Computed values

At the DFT-r2SCAN level, an O atom (bonded to 2 In and 2 Ga; to 3 In and 2 Ga without the defect; 3.65 Å from the defect) at interstitial H (charge -1; as a hydroxyl; nearest metals Ga at 2.3 Å, In at 2.4 Å, Ga at 2.4 Å, Ga at 2.6 Å and In at 3.0 Å) in a-InGaZnO4 (remark: not checked against measurements; a learned potential made the glass; metals trap two of the electrons, and in HSE06 such forms are almost never as stable as charge +1; includes a lasting rearrangement of the glass; without the cell's charged background, about 0.2 eV higher per unit of positive charge; with the core hole its sign may differ) shows an O 1s binding energy shift in the initial-state approximation, relative to the O mean in the pristine film of 0.22 eV and an initial-state O 1s core-level shift (CLS) from the same atom's binding energy in the pristine structure of -0.23 eV.